r2SCAN with HSE06 band edges predicts that a vacant Sc site in CaSc2TiO6 (No. 146) (Wyck. 3a, frac. coords. 0 0 0.72) (remark: further charges may be stable) has a transition level ε(3+/2+) measured from the VBM of 0.46 eV, a transition level ε(3+/2+) measured down from the CBM of 4.75 eV, a transition level ε(2+/+) measured from the VBM of 0.95 eV, a transition level ε(2+/+) measured down from the CBM of 4.26 eV, a transition level ε(+/0) measured from the VBM of 1.14 eV and a transition level ε(+/0) measured down from the CBM of 4.06 eV.